{"formula": "gas-phase reaction MoCl5 + SiH(NH2)3 → MoHCl4 + SiCl(NH2)3", "case": "second reactant: a molecular model of a hydride on nitride; surface modeled: silicon nitride", "xc": "PBE0-D3(BJ)//ωB97X-D3(BJ)", "remark": "not checked against measurements", "enthalpy of reaction at 298 K [kJ/mol]": -59.1}
{"formula": "the gas-phase oxidative addition WCp2 + HCl → WHCp2Cl", "xc": "PW6B95-D3(BJ)//ωB97X-D3(BJ)", "remark": "the same calculation in ωB97M-V missed its lab check on transition metals' reaction enthalpies; strong spin-orbit coupling is left out", "enthalpy of reaction at 298 K [kJ/mol]": -229.4}